Simulation summary

Formula; Space group; System; Functional; Remark; Conduction band minimum below the vacuum level [eV]; measured
AlSb; F-43m; (110) surface, 13.1 Å film; DFT-PBEsol; -; 4.29; electron affinity 3.65 eV (single crystal, (110) face, photoelectric threshold minus gap)
WS₂; -; neutral V_S center in a sheet, supercell of 36 atoms; DFT-HSE06; -; 4.25; -
ordered GaP₀.₈As₀.₂(010) slab; Cm; t_film = 5.9 Å; PBE0@PBE; -; 4.31; -
KMgBi; -; (100) film, about 7 Å thick (on the ordered crystal's own axes), with In for the outermost K; DFT-PBEsol; -; 4.37; -
2H-WTe₂; P6₃/mmc; ultrathin sheet, number of layers: 4; DFT-r2SCAN; -; 3.72; -
ordered MgS₀.₂₅Se₀.₇₅(112̄0) slab; P6̄m2; t_film = 4.5 Å; DFT (LDA); -; 3.60; -
ordered InP₀.₆As₀.₄(112̄0) slab; R3m; t_film = 8.4 Å; rev-vdW-DF2; -; 4.18; -
KBiS₂; -; thin (112̄0)-oriented layer, t ≈ 10 Å, outermost K atoms replaced with Ag; DFT-r2SCAN; -; 4.41; -
ordered ZnS₀.₄Te₀.₆(112̄0) slab; R3m; t_film = 6.1 Å; DFT-PBEsol; -; 3.75; -
PtS₂; P3̄m1; ultrathin sheet, number of layers: 2; DFT (LDA); -; 4.93; -
Sb4Se3Te3; Pm; sheet, 2 layers; DFT (LDA); doubtful; 4.30; -
SnPb₂SeTe₂(101̄0) slab; P3̄m1; t_film = 15.4 Å; DFT-PBEsol; -; 3.96; -
PbSnO₂; P4/nmm; ultrathin sheet, number of layers: 2; PBE+D3(BJ); -; 3.58; -
Al₄PAs₂Sb(010) slab; Cm; t_film = 6.1 Å; DFT-PBEsol; -; 5.15; -
tetragonal SiS₂(110) slab; -; t_film = 13.3 Å; DFT-PBEsol; -; 3.99; -
cubic InP(110) slab; F4̄3m; t_film = 12.5 Å; PBE+D3(BJ); -; 4.03; electron affinity 4.38 eV (single crystal, (110) face, photoelectric threshold minus gap)
3R-MoS₂; -; ultrathin sheet, number of layers: 4; DFT (LDA); doubtful; 4.48; MoS2 (P63/mmc): electron affinity 4 eV
CdZn₂SSe₂(112̄0) slab; P3m1; t_film = 6.0 Å; DFT-PBEsol; -; 3.89; -
Cu4TiS4; I-42m; (001) surface, 20.9 Å film; DFT-PBEsol; -; 4.70; -
ordered HfS₁.₅Se₀.₅; Cm; ultrathin sheet, number of layers: 2; r2SCAN+D3(BJ)+SOC; -; 5.09; -
Ca₂CuO₃(010) slab; Immm; t_film = 7.6 Å; DFT-r2SCAN; -; 3.38; -
TiSiO₄(010) slab; Cmmm; t_film = 12.7 Å; DFT-PBE; -; 6.49; -
MoSTe; Cm; ultrathin sheet, number of layers: 2; PBE+D3(BJ); doubtful; 3.59; -
HfSSe; P3m1; ultrathin sheet, number of layers: 2; HSE06@PBE; -; 4.67; -
zinc-blende GaSb; F-43m; (110) surface, 6.6 Å film; DFT-PBE; -; 4.46; electron affinity 4.06 eV (single crystal, (110) face, photoelectric threshold minus gap)
ordered Sn₀.₅Si₀.₅O₂(100) slab; Pmn2₁; t_film = 8.9 Å; HSE06@PBE; -; 5.56; -
ordered SnS₀.₅Se₁.₅; Pm; ultrathin sheet, 1-layer slab; PBE+D3(BJ); doubtful; 5.18; -
beta-Y₂Si₂O₇(110) slab; C2/m; t_film = 5.4 Å; DFT-r2SCAN; -; 2.03; -
Sb₂Te₃; R3̄m; ultrathin sheet, number of layers: 2; r2SCAN+D3(BJ); -; 4.19; -
wurtzite CdO(101̄0) slab; P6₃mc; t_film = 15.5 Å; DFT-HSE06; -; 5.10; -
ordered InAs₀.₈Sb₀.₂(100) slab; I4̄m2; t_film = 8.8 Å; DFT (LDA); -; 4.16; -
ordered GaP₀.₅As₀.₅(100) slab; P4̄m2; t_film = 5.9 Å; HSE06@PBE; -; 4.69; -